compound & space group & method & remark & magnetic moment [μB/atom] \\
\hline
hexagonal CaThAl4 & P6/mmm, no. 191 & r2SCAN meta-GGA & - & 0.00 \\
PrMn2Si2 & I4/mmm & DFT (PBE) & 4f moments left out & 0.00 \\
monoclinic NaBiO2 & C2/c, no. 15 & r²SCAN+rVV10 & - & 0.00 \\
tetragonal CaSO4 & P42/mcm, no. 132 & r2SCAN meta-GGA & - & 0.00 \\
MnP4 & C2/c & r²SCAN+rVV10 & the magnetic order is undecided & 0.00 \\
Cs2PbSe2 & C2/m & DFT (PBE) & - & 0.00 \\
tetragonal Ra2FeTaO6 & P4/mmm, no. 123 & r²SCAN+U & - & 0.00 \\
ZrTcSi & P-62m & r2SCAN meta-GGA & - & 0.00 \\